## InSnF7 (space group P21/c)
DFT-r2SCAN results
conduction-band effective mass: 0.43 m0